First-principles data

At the r²SCAN level, ordered W0.75Mo0.25 (space group P4/mmm) shows a Debye temperature from elastic constants of 394.5 K. According to HISS, LiK2BiBr6 (space group R3) has a Debye temperature from elastic constants of 106.6 K. According to GGA-PBEsol, ordered Sn0.5Ge0.2Si0.3 (space group R3m) has a Debye temperature from elastic constants of 252.1 K. According to BEEF-vdW, Ra2YAsO6 (space group Fm-3m) has a Debye temperature from elastic constants of 428.8 K. According to PET-OMAD-S (machine-learned potential), L10 VPt has a Debye temperature from elastic constants of 446.1 K. At the PET-MAD-S 1.6 (machine-learned potential) level, ordered Ga0.4In0.6As0.6Sb0.4 (space group Imm2) shows a Debye temperature from elastic constants of 239.9 K. At the PET-OMAD-S (machine-learned potential) level, Ga3PAs2 (space group Imm2) shows a Debye temperature from elastic constants of 332.8 K. According to GGA-PBEsol, Nb2Ti2CN2 (space group Imm2) has a Debye temperature from elastic constants of 685.1 K.